First-principles data

crystal & case & functional & remark & lower limit of log10 of the uptake rate on Ru(0001) over that on chlorinated Si3N4 (350 °C) & upper limit of log10 of the uptake rate on Ru(0001) over that on chlorinated Si3N4 (350 °C) \\
\hline
bare Ru(0001) versus β-Si3N4(0001) with 6.0 Cl and 6.0 NH per nm² & initial uptake of RuO4 with no inhibitor, precursor at 10 Pa & transition-state theory on rev-vdW-DF2//r²SCAN+rVV10 (no better than guessing on published processes) & this method missed its lab check on sticking probabilities; first steps on ideal surfaces, not a film's selectivity; the limits are for a further step that takes 1 s or no time; this approach missed its lab check on selectivity; uptake on Ru(0001) may be too high; uptake on chlorinated Si3N4 may be too low & 16.4 & 18.6 \\